Computed values

PET-MAD-S 1.6 (machine-learned potential) gives NbZn2Ge (P4/mmm) a formation energy of -0.20 eV atom⁻¹.
r2SCAN+D3(BJ) predicts that CeBr3 (Cmcm) has a magnetization M of 0.25 μ_B/atom.
DD-PBE0 gives Ti$_4$Rh$_4$Sb$_3$As (P-43m) a theoretical min. direct gap of 1.078 eV and an optical transition energy (median) of 3.421 eV.
r²SCAN predicts that Au$_2$In (P6$_3$/mmc) has a volume per atom of 19.1 A^3/atom.